Simulation summary

Q: What does PET-MAD-S 1.6 (machine-learned potential) give for the (101) tetragonal In2ZnPd3 surface (space group P4/mmm, tetragonal) (12.0 Å film)?
A: The surface energy σ is 1.28 J m⁻².

Q: What does PET-OMat-S (machine-learned potential) give for the (110) tetragonal Ni2HfCa surface (space group P4/mmm, tetragonal) (9.1 Å film)?
A: The surface energy σ is 0.98 J m⁻².

Q: What does r2SCAN+SOC give for the (100) tetragonal Ru2PuSi2 surface (space group I4/mmm, tetragonal) (4.1 Å film) (remark: doubtful: it includes the strain energy of another functional's geometry)?
A: The surface energy σ is 2.15 J m⁻².

Task: estimate the optB88-vdW result for the (10-10) trigonal InTiHfN surface (space group P-3m1, trigonal) (8.2 Å film) (remark: doubtful: it includes the strain energy of another functional's geometry).
Answer: surface energy σ 2.24 J m⁻²

Task: estimate the GGA-PBEsol result for the (10-10) hexagonal RuMgAs surface (space group P-62m, hexagonal) (11.6 Å film).
Answer: surface energy σ 1.48 J m⁻²

Task: estimate the HISS result for the (100) tetragonal PdLaGeN surface (space group P4/nmm, tetragonal) (7.9 Å film) (remark: doubtful: it includes the strain energy of another functional's geometry).
Answer: surface energy σ 1.04 J m⁻²

Q: What does HSE give for the (110) surface of Y4CTe2 (space group C2/m) (10.9 Å film) (remark: doubtful: it includes the strain energy of another functional's geometry)?
A: The surface energy σ is 1.03 J m⁻².

Q: What does PET-OMat-S+D3(BJ) (machine-learned potential) give for the (100) tetragonal Cu2CaGeS4 surface (space group I-42m, tetragonal) (14.5 Å film)?
A: The surface energy σ is 0.82 J m⁻².